hexagonal gallium monotelluride (P63/mmc, No. 194), Nb_Ga defect, substitution level 1/16; rVV10 (remark: doubtful: a missing or small moment may come from starting with too little spin, or none); substitution energy: 2.3 eV
TiSi4C5 (Cm, No. 8), P_Si defect (site 4 of 4), substitution level 1/12; DFT (PBEsol); substitution energy: 0.9 eV
InGaAsSb (P2221), Se substituting for Sb, 1 in 8; SevenNet-0 (machine-learned potential); substitution energy: -0.8 eV
chalcopyrite copper aluminum selenide, Ni_Cu defect, substitution level 1/16; HSE06 hybrid DFT; substitution energy: -0.1 eV
TiAl2 (C2/m, No. 12), Pb_Ti defect, substitution level 1/18; r2SCAN+SOC (remark: doubtful: it includes the strain energy of another functional's geometry); substitution energy: 3.9 eV
Ga4NP3 (R3m, No. 160), Sb_P defect (site 2 of 3), substitution level 1/12; vdW-DF-C09 (remark: doubtful: it includes the strain energy of another functional's geometry); substitution energy: 1.5 eV
Pt4AgTe8 (I-4m2, No. 119), Se_Te defect (4-fold site), substitution level 1/16; r2SCAN meta-GGA; substitution energy: 0.0 eV
V2SiO5 (I41/amd), Cd substituting for V, 1 in 8; r2SCAN+D3(BJ)-ATM; substitution energy: 3.1 eV
Pt4S2Se3Te3, Bi_Te defect (site 1 of 3) in a sheet, substitution level 1/6; rev-vdW-DF2; substitution energy: 0.1 eV
In6GaBi (P4/mmm, No. 123), Si_In defect (next to 4 Ga and 8 In), substitution level 1/24; DFT-LDA (remark: doubtful: it includes the strain energy of another functional's geometry); substitution energy: 0.8 eV
MgNb4O10 (P1), Zr substituting for Nb (site 4 of 4), 1 in 8; AM05; substitution energy: -2.2 eV
Ba3W2O9 (R-3c, No. 167), Hf_Ba defect, substitution level 1/6; r2SCAN meta-GGA; substitution energy: 3.8 eV